Calculated properties

Within LC-ωPBE-D3(BJ)/SMD//B3LYP-D4, the Ga(OH)2(H2O)-SbH2 + Br2 reaction in water (Ga–Sb bond oxidation, cluster model of GaSb) (3 further explicit waters, etchant at 1 mol/L) (remark: this method missed its lab check; includes the metal's uptake of water; the metal may hold too few waters) is found to have a Gibbs energy of the reactant complex relative to the separated reactants (25 °C) of 38.3 kJ/mol and a Gibbs energy of the product complex relative to the separated reactants (25 °C) of -271.7 kJ/mol.